Simulation summary

At the r2SCAN+rVV10 level, tetragonal potassium chromium trifluoride shows a net moment of 0.00 μB/atom.

At the r2SCAN+rVV10 level, CsPS3 (C2221) shows a density of 3.03 g/cm³ and a cohesive energy of 3.54 eV/atom.